crystal	space group	functional	reflectance at 450 nm [%]	reflectance at 550 nm [%]	reflectance at 633 nm [%]	reflectance at 650 nm [%]
Al₇Ca₆	R3̄m	DFT-r2SCAN	55	61	61	63
PSeTh	P4/nmm	DFT-r2SCAN	30	25	22	23